Simulation summary

crystal & space group & functional & Ge-4p N(E$_{F}$) per eV per Ge atom \\
\hline
hexagonal ordered LaCuSn$_{0.5}$Ge$_{0.5}$ & P$\bar{6}$m2 & r²SCAN & 0.094 \\